Calculated properties

Within a mean-field microkinetic model on r²SCAN+rVV10//rev-vdW-DF2 (worse than guessing on published processes), thermal ALD of Ni2Si on Ni-terminated δ-Ni2Si(100) (axes b < a < c) from Ni(Me-amd)2, then SiH4 (doses: 10 Pa for 2 s then 100 Pa for 10 s, with 5 s purges, Me-amd: N,N'-dimethylacetamidinate) (remark: this model missed its lab check; growth from the precursor alone may be false; the precursor already loosens a ligand as it lands; the model has no sink for the precursor's carbon, so any that stays limits growth; saturation is unsure, as dense layers rebuild the surface; unlimited, CVD-like growth from an endless supply of gas, off the film's composition) is found to have a net Ni growth per cycle at 100 °C of 50 atoms/nm² and a net Si growth per cycle at 100 °C of 100 atoms/nm².